{"formula": "Ca2InN", "sg": "No. 63", "xc": "PBEsol", "remark": "doubtful: differences from other cells or methods may come from unequal k-meshes, smearings or other settings", "isotropic shear modulus μ (Hill approximation) [GPa]": 33.99, "Hill Young's modulus E_H [GPa]": 82.70, "ν (Hill average)": 0.217, "longitudinal sound velocity v_l (polycrystalline) [km/s]": 4.805, "polycrystalline shear wave velocity [km/s]": 2.890, "Θ_D (elastic) [K]": 343.2}
{"formula": "ordered NiGe0.5Si0.5", "sg": "No. 11", "xc": "SevenNet-0 (machine-learned potential)", "isotropic shear modulus μ (Hill approximation) [GPa]": 34.59, "Hill Young's modulus E_H [GPa]": 96.22}
{"formula": "SrCaF4", "sg": "P4/mmm", "xc": "r2SCAN", "isotropic shear modulus μ (Hill approximation) [GPa]": 38.48, "Hill Young's modulus E_H [GPa]": 99.67, "elastic stiffness constant C11 [GPa]": 129.8, "elastic stiffness constant C12 [GPa]": 61.67, "elastic stiffness constant C13 [GPa]": 49.01, "elastic stiffness constant C33 [GPa]": 150.8}
{"formula": "Sn2GeSiO8", "sg": "No. 44", "xc": "PBEsol", "isotropic shear modulus μ (Hill approximation) [GPa]": 97.57, "Hill Young's modulus E_H [GPa]": 253.2}
{"formula": "CoCu3", "sg": "No. 221", "xc": "MACE-MPA-0 (machine-learned potential)", "isotropic shear modulus μ (Hill approximation) [GPa]": 56.54, "Hill Young's modulus E_H [GPa]": 149.6, "maximum phonon frequency at Γ (simulation cell) [cm^-1]": 238.9, "ΔH_mix from the Fm-3m end members Co and Cu [meV per atom]": 154.9, "ν (Hill average)": 0.323, "longitudinal sound velocity v_l (polycrystalline) [km/s]": 4.948}
{"formula": "RuPd3", "sg": "No. 221", "xc": "PET-OMAD-S (machine-learned potential)", "isotropic shear modulus μ (Hill approximation) [GPa]": 99.27, "Hill Young's modulus E_H [GPa]": 259.4, "maximum phonon frequency at Γ (simulation cell) [cm^-1]": 225.4, "ΔH_mix from the Fm-3m end members Pd and Ru [meV per atom]": 191.8, "ν (Hill average)": 0.307, "longitudinal sound velocity v_l (polycrystalline) [km/s]": 5.379}
{"formula": "NiAl7", "sg": "No. 187", "xc": "PET-OMat-S (machine-learned potential)", "isotropic shear modulus μ (Hill approximation) [GPa]": 10.60, "Hill Young's modulus E_H [GPa]": 30.51, "elastic stiffness constant C11 [GPa]": 125.6, "elastic stiffness constant C12 [GPa]": 75.56, "elastic stiffness constant C13 [GPa]": 59.95, "elastic stiffness constant C33 [GPa]": 117.2}
{"formula": "Bi2PCl2I", "sg": "No. 31", "xc": "SevenNet-l3i5+D3(BJ) (machine-learned potential)", "isotropic shear modulus μ (Hill approximation) [GPa]": 8.39, "Hill Young's modulus E_H [GPa]": 22.40, "ν (Hill average)": 0.335}
{"formula": "MnCuCdAl", "sg": "No. 99", "xc": "MACE-MPA-0 (machine-learned potential)", "isotropic shear modulus μ (Hill approximation) [GPa]": 43.36, "Hill Young's modulus E_H [GPa]": 113.5, "elastic stiffness constant C11 [GPa]": 144.8, "elastic stiffness constant C12 [GPa]": 57.10, "elastic stiffness constant C13 [GPa]": 89.39, "elastic stiffness constant C33 [GPa]": 130.2}
{"formula": "ordered SnSe0.75S1.25", "sg": "No. 8", "xc": "MACE-MPA-0+D3(BJ) (machine-learned potential)", "isotropic shear modulus μ (Hill approximation) [GPa]": 22.80, "Hill Young's modulus E_H [GPa]": 56.27, "ν (Hill average)": 0.234}
{"formula": "Ta2NbCo9", "sg": "No. 164", "xc": "PET-OMat-S (machine-learned potential)", "isotropic shear modulus μ (Hill approximation) [GPa]": 116.7, "Hill Young's modulus E_H [GPa]": 296.9, "elastic stiffness constant C11 [GPa]": 402.1, "elastic stiffness constant C12 [GPa]": 139.3, "elastic stiffness constant C13 [GPa]": 111.2, "elastic stiffness constant C33 [GPa]": 427.4}
{"formula": "ordered In0.5Al1.5O3", "sg": "No. 146", "xc": "MACE-MPA-0 (machine-learned potential)", "isotropic shear modulus μ (Hill approximation) [GPa]": 109.0, "Hill Young's modulus E_H [GPa]": 277.2, "elastic stiffness constant C11 [GPa]": 382.7, "elastic stiffness constant C12 [GPa]": 153.5, "elastic stiffness constant C13 [GPa]": 105.3, "elastic stiffness constant C33 [GPa]": 338.7}
{"formula": "BeGeAs2", "sg": "R3m", "xc": "PET-MAD-S 1.6 (machine-learned potential)", "isotropic shear modulus μ (Hill approximation) [GPa]": 49.03, "Hill Young's modulus E_H [GPa]": 118.4, "elastic stiffness constant C11 [GPa]": 143.2, "elastic stiffness constant C12 [GPa]": 37.44, "elastic stiffness constant C13 [GPa]": 26.46, "elastic stiffness constant C33 [GPa]": 140.9}
{"formula": "VMoCo2Ni2", "sg": "No. 5", "xc": "PET-OMat-S (machine-learned potential)", "isotropic shear modulus μ (Hill approximation) [GPa]": 81.74, "Hill Young's modulus E_H [GPa]": 218.2, "maximum phonon frequency at Γ (simulation cell) [cm^-1]": 280.1, "enthalpy of mixing ΔH_mix from the C2/m end members VMoNi4 and VMoCo4 [meV per atom]": 9.429, "ν (Hill average)": 0.335, "longitudinal sound velocity v_l (polycrystalline) [km/s]": 6.051}
{"formula": "K3NaH4", "sg": "Pm-3m", "xc": "PET-OMAD-S (machine-learned potential)", "isotropic shear modulus μ (Hill approximation) [GPa]": 11.72, "Hill Young's modulus E_H [GPa]": 27.55, "ν (Hill average)": 0.175, "longitudinal sound velocity v_l (polycrystalline) [km/s]": 4.480, "polycrystalline shear wave velocity [km/s]": 2.811, "Θ_D (elastic) [K]": 338.4}
{"formula": "In2Ga2As3Sb", "sg": "No. 38", "xc": "MACE-MPA-0 (machine-learned potential)", "isotropic shear modulus μ (Hill approximation) [GPa]": 22.77, "Hill Young's modulus E_H [GPa]": 59.36, "ν (Hill average)": 0.303, "Vickers hardness H_V from an empirical formula [GPa]": 3.439, "longitudinal sound velocity v_l (polycrystalline) [km/s]": 3.919, "polycrystalline shear wave velocity [km/s]": 2.082}
{"formula": "Fe3Co2Ni", "sg": "No. 123", "xc": "MEAM (force field)", "isotropic shear modulus μ (Hill approximation) [GPa]": 65.73, "Hill Young's modulus E_H [GPa]": 177.8, "elastic stiffness constant C11 [GPa]": 228.4, "elastic stiffness constant C12 [GPa]": 187.7, "elastic stiffness constant C13 [GPa]": 189.7, "elastic stiffness constant C33 [GPa]": 222.0}
{"formula": "La3YO6", "sg": "No. 6", "xc": "SevenNet-l3i5+D3(BJ) (machine-learned potential)", "isotropic shear modulus μ (Hill approximation) [GPa]": 26.32, "Hill Young's modulus E_H [GPa]": 73.39, "ν (Hill average)": 0.394, "longitudinal sound velocity v_l (polycrystalline) [km/s]": 4.847, "polycrystalline shear wave velocity [km/s]": 2.027, "Θ_D (elastic) [K]": 273.2}
{"formula": "In2GaP2Sb", "sg": "No. 156", "xc": "PET-MAD-S 1.6 (machine-learned potential)", "isotropic shear modulus μ (Hill approximation) [GPa]": 27.22, "Hill Young's modulus E_H [GPa]": 70.29, "elastic stiffness constant C11 [GPa]": 89.60, "elastic stiffness constant C12 [GPa]": 35.47, "elastic stiffness constant C13 [GPa]": 35.02, "elastic stiffness constant C33 [GPa]": 118.0}
{"formula": "ordered Ge1.5Sn1.5N4", "sg": "No. 174", "xc": "PET-MAD-S 1.6 (machine-learned potential)", "isotropic shear modulus μ (Hill approximation) [GPa]": 54.04, "Hill Young's modulus E_H [GPa]": 139.7, "elastic stiffness constant C11 [GPa]": 174.9, "elastic stiffness constant C12 [GPa]": 90.03, "elastic stiffness constant C13 [GPa]": 48.81, "elastic stiffness constant C33 [GPa]": 294.8}
{"formula": "NaInS2", "sg": "No. 166", "xc": "PBEsol", "isotropic shear modulus μ (Hill approximation) [GPa]": 30.83, "Hill Young's modulus E_H [GPa]": 76.96, "elastic stiffness constant C11 [GPa]": 108.3, "elastic stiffness constant C12 [GPa]": 36.44, "elastic stiffness constant C13 [GPa]": 26.05, "elastic stiffness constant C33 [GPa]": 75.00}
{"formula": "NaLiMgMn3O8", "sg": "No. 160", "xc": "PET-OMat-S (machine-learned potential)", "isotropic shear modulus μ (Hill approximation) [GPa]": 50.53, "Hill Young's modulus E_H [GPa]": 128.8, "maximum phonon frequency at Γ (simulation cell) [cm^-1]": 650.5, "enthalpy of mixing ΔH_mix from the R-3m end members Li2MgMn3O8 and Na2MgMn3O8 [meV per atom]": 5.389, "ν (Hill average)": 0.275, "longitudinal sound velocity v_l (polycrystalline) [km/s]": 6.590}
{"formula": "SnC2Si9", "sg": "P3", "xc": "GFN1-xTB (tight binding)", "isotropic shear modulus μ (Hill approximation) [GPa]": 53.03, "Hill Young's modulus E_H [GPa]": 137.8, "elastic stiffness constant C11 [GPa]": 199.1, "elastic stiffness constant C12 [GPa]": 83.82, "elastic stiffness constant C13 [GPa]": 62.47, "elastic stiffness constant C33 [GPa]": 214.5}
{"formula": "Sc4PdPtCd2Zn4", "sg": "No. 8", "xc": "PET-OMAD-S (machine-learned potential)", "isotropic shear modulus μ (Hill approximation) [GPa]": 44.85, "Hill Young's modulus E_H [GPa]": 117.5, "maximum phonon frequency at Γ (simulation cell) [cm^-1]": 283.4, "enthalpy of mixing ΔH_mix from the Amm2 end members Sc2PtCdZn2 and Sc2PdCdZn2 [meV per atom]": -0.349}